Computed values

Task: estimate the r2SCAN+rVV10 result for a free-standing (010) film of 6 cation layers cut from antipolar orthorhombic (Pbca) Hf0.5Zr0.5O2 (indexed on a 10.0 × 5.2 × 5.1 Å cell, Hf and Zr in alternate planes, with 2 HF taken up on each face per 51 Å² cell) (remark: not checked against measurements; sensitive to the arrangement of H).
Answer: mean bond length in cation layer 1 (counted from the face with the higher vacuum level) 2.103 Å, mean bond length in cation layer 2 (counted from the face with the higher vacuum level) 2.139 Å, mean bond length in cation layer 3 (counted from the face with the higher vacuum level) 2.141 Å, mean bond length in cation layer 4 (counted from the face with the higher vacuum level) 2.141 Å, mean bond length in cation layer 5 (counted from the face with the higher vacuum level) 2.139 Å and mean bond length in cation layer 6 (counted from the face with the higher vacuum level) 2.104 Å

Task: estimate the DFT-r2SCAN result for a suspended 2 nm diameter [110]-oriented nanowire of WSi2 in I4/mmm (106 atoms per repeat, as W36Si70).
Answer: share of the bulk's bonds lost in the ideal cut (bonds of up to 3.13 Å) 13 % and share of undercoordinated atoms in the ideal cut 43 %

Task: estimate the CCSD(T) with measured sublimation enthalpies and rev-vdW-DF2's formation energy of the solid result for the reaction 3 Cu(P(CH3)3)Cp(g) + 4 Al(C2H5)3(g) → Cu3Al(s) + 3 AlCp(g) + 3 P(CH3)3(g) + 12 C2H4(g) + 6 H2(g).
Answer: reaction enthalpy at 298 K 11.31 eV

Q: What does r2SCAN+rVV10//rev-vdW-DF2 give for CH3CHCHCH2* → CH2CHCHCH2* + H* on Ir(100) (remark: not checked against measurements)?
A: The reaction energy (each species adsorbed separately) is -0.76 eV.

Q: What does DFT-r2SCAN give for an In atom (bonded to 5 O at 2.05 to 2.26 Å) in a-In-Ga-O (cation ratio In:Ga = 3:1) (defect-free, quenched sample 8) (remark: such values missed their lab check, which had only other elements; a learned potential made the glass)?
A: The quadrupole coupling C_Q of ¹¹⁵In is -115 MHz and the field-gradient asymmetry η is 0.18.

Q: What does PBEsol ΔSCF on r2SCAN+rVV10 geometries give for a surface Cu atom (bonded to 2 O, and to Cl of the adsorbate; 0.5 Å below the adsorbate-free surface's top heavy atom) beside reacted Si2Cl6 (split into Cl4Si2 (on Cu and O) and 2 × Cl (on Cu)) on pristine Cu2O(111) (coverage 0.81 per nm²) (remark: its lab check passed, but had no case like this; another termination may be more stable; the surface is metastable, as it has a lower form; its calibration, in a metal, may not carry over; other products may be lower; less sure, as electrons probably drifted into a level that the hole pulls down; less sure for a transition metal in a compound)?
A: The core-level Cu 2p3/2 binding energy (from the vacuum level of the adsorbate-free surface, calibrated to one measured line) is 936.97 eV.

Task: estimate the r2SCAN+rVV10 with HSE06 band edges result for a Rh_Zn center in ordered Mg0.5Zn0.5Se in P-4m2 (an ordered alloy) (remark: less sure for a partly filled d or f shell; the host's gap may be too narrow).
Answer: transition level above valence band (+1/0) 0.71 eV, transition level below conduction band (+1/0) 2.23 eV, transition level above valence band (0/-1) 2.25 eV and transition level below conduction band (0/-1) 0.70 eV

Q: What does binary-encounter-Bethe (BEB) theory on Hartree-Fock orbitals with an ωB97M-V threshold give for gaseous PH2(hmds) (name: (bis(trimethylsilyl)amino)phosphine) (remark: not checked against measurements)?
A: The total electron-impact ionization cross section at 70 eV is 29.3 Å², the total electron-impact ionization cross section at 100 eV is 28.2 Å², the total electron-impact ionization cross section at 200 eV is 21.9 Å², the total electron-impact ionization cross section at 500 eV is 12.6 Å² and the total electron-impact ionization cross section at 1000 eV is 7.58 Å².

Q: What does HISS give for an O vacancy with added H near the Al2O3/In0.5Ga0.5As(110) interface (0.3 Å into the amorphous Al2O3 from interface 1, the upper (110) face of In0.5Ga0.5As against Al2O3) (remark: one site in one model; includes a wider rearrangement of the stack; the passivant doesn't stay bonded at the defect; its depth differs with its charge; not checked against measurements)?
A: The passivation reaction energy (negative if exothermic) exchanging atoms with H2 molecules (Fermi level at mid-gap of In0.5Ga0.5As) is -0.49 eV.

Q: What does r2SCAN+rVV10//rev-vdW-DF2 give for TaCp adsorbed on Si-terminated TaSi2(10-12) precovered with 15.7 Si per nm² (1.53 nm² cell) (remark: the same calculation in rev-vdW-DF2 missed its lab check on clean surfaces; the layer has a lower arrangement that the search missed; the layer is metastable)?
A: The formation energy (against Ta(s), CH4(g) and H2(g)) is 3.92 eV and the change in adsorption energy from the clean surface (positive if weaker) is -0.12 eV.

Task: estimate the DFT-HSE06 result for the Zn_Al–Zr_Al complex in α-Al2O3 (in its lowest form at each charge) (remark: not checked against measurements).
Answer: lowest principal value of the elastic dipole (positive if it expands the crystal) (charge 0) 21.5 eV, middle principal value of the elastic dipole (positive if it expands the crystal) (charge 0) 28.0 eV and highest principal value of the elastic dipole (positive if it expands the crystal) (charge 0) 28.0 eV

Task: estimate the rev-vdW-DF2//r2SCAN+rVV10 result for the reaction Sc* + 3 F* + 3 HI(g) → Sc vacancy + ScI3(g) + 3 HF(g) at a top Sc atom (originally bonded to 6 F) on hexacoordinate site on the (100) face of ScF3 (1.62 nm² cell) (remark: r2SCAN+rVV10 missed its lab check on which materials etch; includes a rearrangement of the surface; the vacancy's form may be peculiar to r2SCAN+rVV10).
Answer: overall reaction energy per atom removed 5.17 eV

Q: What does HSE06 ΔSCF on r2SCAN+rVV10 geometries give for an N atom (in C6H19HfN3; bonded to 2 C and Hf, and to Hf of the surface) of reacted Hf(NMe2)4 (split into C6H19HfN3 (with H from the slab, on Hf and O) and C2H7N (with H from the slab, with no bond to the surface)) on hydroxylated m-HfO2(-111) with 2.3 terminal OH, 2.3 bridging OH and 2.3 H2O per nm² (coverage 0.76 per nm²) (remark: not checked against measurements; other products may be lower)?
A: The core-level N 1s binding-energy shift (relative to N bonded to 2 C and Hf in gaseous Hf(NMe2)4) is -0.11 eV.

Task: estimate the rev-vdW-DF2 result for the reaction CoCp(CO)2* → Co(CO)2* + (Cp)* on Co/Si-terminated CoSi(100) precovered with 5.1 CH3 per nm² (1.56 nm² cell) (remark: DFT didn't follow the whole path).
Answer: Co-C distance in the transition state (breaking bond) 3.41 Å, magnitude of the transition state's imaginary frequency (rigid slab) 50 cm-1, net Bader charge on the adsorbate in the transition state -1.01 e and zero-point correction to the forward barrier -0.12 eV

Q: What does rev-vdW-DF2 give for the reaction Rh(acac)(CO)2* → Rh(CH3C(O)CHC(CH2)O)(CO)2* + H* on Rh(211) precovered with 7.3 CO per nm² (1.78 nm² cell, acac: acetylacetonate) (remark: the barrier may be too high, as the path starts above the reactants' lowest state)?
A: The C-H distance in the transition state (breaking bond) is 1.50 Å, the magnitude of the transition state's imaginary frequency (rigid slab) is 663 cm-1, the net Bader charge on the adsorbate in the transition state is -0.18 e and the zero-point correction to the forward barrier is -0.12 eV.

Q: What does DFT-PBEsol give for the band of the Mo-O stretch of O bonded to Mo (one mode per cell) at the reacting site before the step MoO2Cl* → MoO2* + Cl* (earlier: MoO2Cl2 dissociates at its bond to Cl) on clean anatase-phase TiO2 (101) (1.2 nm² cell) (remark: such values missed their lab check in r2SCAN+rVV10)?
A: The harmonic wavenumber is 1019 cm-1.